r²SCAN predicts that orthorhombic CGe2Si5 in Pmm2 has a mean atomic volume of 17.8 Å^3/atom.
r²SCAN gives monoclinic Cd5SSeTe3 in Cm a conduction-band effective mass of 0.09 m0.
HSE gives MgHg3S4 in R3m a length of lattice vector a of 4.153 Å, a c-axis length of 40.49 Å, a density ρ of 6.214 g/cm^3, a ⟨d_NN⟩ of 2.523 Å, a smallest first-neighbour distance of magnesium of 2.451 Å and a maximum distance from Mg to its first-shell neighbors of 2.493 Å.
HSE06+D3 gives monoclinic C2H4N2Se2 in P21/c a mean radius of the first coordination shell around the selenium site of 1.796 Å.
HSE12 gives tetragonal Mn3PdSn4Y2 in P-4m2 a density of states within about 0.2 eV of the Fermi energy of 0.263 states/eV per atom, a spin polarization near E_F of -30.44 % and a largest local magnetic moment (spin contribution) of 4.557 μ_B.
GGA-PBEsol gives La3LuSc2O9 in P3m1 a formation energy of -3.44 eV/atom.
RPA@PBEsol predicts that tetragonal FeGaNi2 in P4/mmm (remark: doubtful: it includes the strain energy of another functional's geometry) has a formation energy of -0.24 eV/atom.
r2SCAN+D3(BJ) gives monoclinic C2N2O6S2 in C2/c (at 4.5 GPa) a lowest optical-branch frequency at the BZ center (negative for an imaginary mode) of 77.28 cm-1.
GGA-PBEsol gives B6As5Sb in Cm (-2% biaxial strain in the (001) plane) a calculated E_g^dir of 1.102 eV.
HISS gives tetragonal AuCo4 in I4/m (spin-paired calculation) a density of states within about 0.4 eV of the Fermi energy of 0.592 states/eV per atom.
GGA-PBEsol gives rhombohedral BiCs3CuRb2Sb in R3m a calculated band gap E_g of 0.73 eV.
PET-OMat-S (machine-learned potential) predicts that tetragonal CoNi7 in I4/mmm has a formation energy of 0.00 eV/atom.